First-principles data

With DD-PBE0 on HSE06 geometries, we obtain for Tc on Zr's site in monoclinic ZrO2 in P21/c (charge +1, spin 1, about C1 symmetry, nucleus: Zr with 7 O at 2.04 to 2.28 Å, 3.43 Å from the atom with the most spin) (remark: hardly checked against measurements for such a metal; the isotropic part is numerically unsure by about 3 MHz; the isotropic part lacks core polarization) an isotropic ⁹¹Zr HFCC of -6.18 MHz.

With r²SCAN on HSE06 geometries, we obtain for Si on Hf's site next to W on Hf's site in HfZrO4 in Pc (polar orthorhombic phase, Hf and Zr in alternate (001) planes, charge -1, spin 3/2, about C1 symmetry, nucleus: Zr with 7 O at 2.05 to 2.28 Å, 3.42 Å from the atom with the most spin) (remark: hardly checked against measurements for such a metal; the isotropic part is numerically unsure by about 3 MHz; the isotropic part lacks core polarization; in a test radical the isotropic part was over 25% off the all-electron value) an isotropic ⁹¹Zr HFCC of -3.69 MHz.